{"formula": "AlCa2Si(010) surface", "sg": "Amm2", "case": "d_slab = 19.9 Å", "xc": "HSE06", "remark": "doubtful: it includes the strain energy of another functional's geometry", "surface energy [J/m²]": 0.9}
{"formula": "Ru6NbTa2Ti3", "sg": "P-3m1", "case": "neutral Ta_Ru (next to 4 Ta and 4 Ti), supercell size: 36 atoms", "xc": "r²SCAN", "density of states within about 0.4 eV of the Fermi level [states/eV per atom]": 0.765}
{"formula": "GaTi2N(10-10) surface", "sg": "P6_3/mmc", "case": "d_slab = 7.7 Å", "xc": "HSE06", "remark": "doubtful: it includes the strain energy of another functional's geometry", "surface energy [J/m²]": 2.7}
{"formula": "Ni5Mn(010) surface", "sg": "Cmmm", "case": "d_slab = 10.5 Å", "xc": "HSE06", "remark": "doubtful", "work function [eV]": 4.1}
{"formula": "ordered Hf0.25Zr0.75S2", "sg": "R-3m", "case": "nanosheet, 1 monolayer", "xc": "HSE12", "computed band gap [eV]": 2.3}
{"formula": "Sn2Pb2TeSe3", "sg": "Cm", "xc": "r²SCAN+rVV10", "density [g/cm³]": 7.205, "mean distance to the nearest neighbour [Å]": 2.832, "lattice constant a [Å]": 12.61, "lattice constant b [Å]": 8.715, "lattice constant c [Å]": 8.940, "β of the conventional cell [°]": 107.5}
{"formula": "KIO3", "sg": "R3", "measured": "KIO3 (P1): optical gap = 4.02 eV (single crystal, 298 K, optical absorption edge)", "xc": "HSE06", "computed widest gap near the Fermi level [eV]": 4.155, "computed gap between filled and empty levels [eV]": 4.155}
{"formula": "AuRhMg2", "sg": "P4/mmm", "xc": "WC", "computed band gap [eV]": 0.0}